[r2SCAN+rVV10 shifted to the HSE06 gap] C14H15ClN2OPd [P-1]: refractive index at long wavelengths = 1.84, electronic permittivity = 3.39, refractive index at 589 nm = 1.91, birefringence at long wavelengths = 0.336, birefringence at 589 nm = 0.399, Abbe number = 16
[r2SCAN shifted to the HSE06 gap] ThZrN2Te [P2_1/m, #11]: refractive index at long wavelengths = 2.84, electronic permittivity = 8.08, refractive index at 589 nm = 3.12, birefringence at long wavelengths = 0.253, birefringence at 589 nm = 0.352, onset of direct absorption at 1 per μm = 2.60 eV